Computed values

DFT-r2SCAN run on BiSrBa2O6 (space group P21/c) finished: Ba 5p electron count per atom (filled states) = 5.9, normalized first moment of the occupied Ba 5p projected density of states about EF = -10.41 eV, Bi 6s electron count per atom (filled states) = 0.9, normalized first moment of the occupied Bi 6s projected density of states about EF = -7.80 eV, Bi 6p electron count per atom (filled states) = 1.1, normalized first moment of the occupied Bi 6p projected density of states about EF = -3.20 eV
DFT-r2SCAN run on ZnScSi (space group Pnma) finished: shear modulus = 65.1 GPa, Young's modulus of elasticity = 161 GPa, ν = 0.24, crystallographic density Dx = 4.65 g/cm³, K = 101 GPa, universal anisotropy index A^U = 0.22
r2SCAN+U shifted to the HSE06 gap run on BiNiB3O7 (space group Aem2) finished: optical absorption edge at 1 μm⁻¹ (direct transitions only) = 4.28 eV, calculated excess of the optical onset over the energy gap = 0.19 eV, optical absorption edge at 10 μm⁻¹ (direct transitions only) = 5.38 eV, α at 589 nm (direct transitions only) = 0.00 per μm, ideal solar conversion efficiency of a 0.5 micron thick PV cell without phonon-assisted absorption = 0.0 %
DFT-r2SCAN run on InCoMg (space group Pmmm) finished: absorptive part of the interband relative permittivity at 3 eV = 11, absorptive part of the interband relative permittivity at 5 eV = 5.6